With DFT-HSE06, we obtain for substitutional Mn on the Si site in 4H-silicon carbide (4H, Si(k) site, charge state -2, 5 unpaired electrons) an on-site force constant of Mn along the softest direction of 15.0 eV/Å², an on-site IFC of Mn (intermediate axis) of 15.0 eV/Å² and an on-site force constant of Mn along the stiffest direction of 15.5 eV/Å².